Simulation summary

At the r²SCAN level, Nb2MoFe (P4/mmm) shows a site moments (Nb) of -0.31 μB, a site moments (Mo) of 0.12 μB and a site moments (Fe) of 2.24 μB.

According to r²SCAN, Mg2NiCr3S8 (R-3m) has a site moments (Ni) of -0.82 μB and a site moments (Cr) of 2.76 μB.